At the PBEsol level, CoCr$_3$ (Pm-3n) (+1.6% [001] uniaxial strain) shows an energy relative to the unstrained cell of 3.503 meV/atom and a uniaxial stress, positive in tension of 6.565 GPa.
According to MACE-MPA-0+D3(BJ) (machine-learned potential), chalcopyrite AgGaS2 (I-42d) (+3% uniaxial strain along [100], other dimensions held) has an energy relative to the unstrained cell of 4.640 meV/atom and a uniaxial stress, positive in tension of 2.293 GPa.